First-principles data

formula & case & functional & remark & result \\
\hline
F/NH-terminated a-Si3N4 (4.3 F/nm², 4.3 NH/nm²) & etch step (*N)3SiF + CF4(g) → (*N)2SiF2 + *N(CF3) (CF4 breaking the Si-N back bond), Si site with initial bond lengths Si-F 1.58 Å and Si-N 1.73, 1.77, 1.80 Å, breaking the 1.73 Å bond, 1.16 nm² cell & transition-state theory on HSE06-D3(BJ)//r²SCAN+rVV10 & r2SCAN+rVV10 missed its lab check on barriers; a lower path may exist; a structure isn't fully relaxed; its edge-sharing tetrahedra may be unusually reactive; its electronic state is in doubt; one patch of a glass that a learned potential made; one site of one small amorphous model; the surface is metastable, as it has a lower form & log10(r/s⁻¹) for barrier crossing per vacant site from the gas at 1 Torr and 25 °C -64.3; log10(r/s⁻¹) for barrier crossing per vacant site from the gas at 1 Torr and 250 °C -35.7; log10(r/s⁻¹) for barrier crossing per vacant site from the gas at 1 Torr and 600 °C -20.3; log10 of the elementary-step rate constant in s⁻¹ from the adsorbed state at T = 25 °C -57.4; log10 of the elementary-step rate constant in s⁻¹ from the adsorbed state at T = 250 °C -27.6 \\
Si(111), with one Cl on each top Si atom & etch step (*Si)3SiCl + H2O(g) → (*Si)2SiCl(OH) + *SiH (H2O breaking the Si-Si back bond), 1.15 nm² cell & transition-state theory on HSE06-D3(BJ)//r²SCAN+rVV10 with a ωB97M-V cluster correction & r2SCAN+rVV10 missed its lab check on barriers & log10(r/s⁻¹) for barrier crossing per vacant site from the gas at 1 Torr and 25 °C -35.1; log10(r/s⁻¹) for barrier crossing per vacant site from the gas at 1 Torr and 250 °C -19.1; log10(r/s⁻¹) for barrier crossing per vacant site from the gas at 1 Torr and 600 °C -10.4 \\
α-cristobalite SiO2(101) at a single-silanol coverage of 4.9 groups/nm² & etch step (*NH)(*O)2SiF + HCl(g) → (*NH)(*O)SiClF + *OH (HCl breaking the Si-O back bond; NH in place of one of the site's O neighbours), 1.63 nm² slab model & transition-state theory on r²SCAN+rVV10 & this method missed its lab check on barriers & log10(r/s⁻¹) for barrier crossing per vacant site from the gas at 1 Torr and 25 °C -18.9; log10(r/s⁻¹) for barrier crossing per vacant site from the gas at 1 Torr and 250 °C -9.8; log10(r/s⁻¹) for barrier crossing per vacant site from the gas at 1 Torr and 600 °C -4.8; log10 of the elementary-step rate constant in s⁻¹ from the adsorbed state at T = 25 °C -14.4; log10 of the elementary-step rate constant in s⁻¹ from the adsorbed state at T = 250 °C -3.0; log10 of the elementary-step rate constant in s⁻¹ from the adsorbed state at T = 600 °C 3.0 \\
Ge(111) capped by a monolayer of H, one on each topmost Ge & etch step (*Ge)GeH2F + H(g) → *Ge• + GeH3F(g) (H• breaking the last Ge-Ge back bond), A = 1.25 nm² per surface cell & transition-state theory on HSE06-D3(BJ)//r²SCAN+rVV10 with a ωB97M-V cluster correction & r2SCAN+rVV10 missed its lab check on barriers; semilocal DFT tends to lower or remove radicals' barriers & log10(rate/s⁻¹) per free site, from the gas at 1 Torr and 25 °C -0.4; log10(rate/s⁻¹) per free site, from the gas at 1 Torr and 250 °C 2.0; log10(rate/s⁻¹) per free site, from the gas at 1 Torr and 600 °C 3.3 \\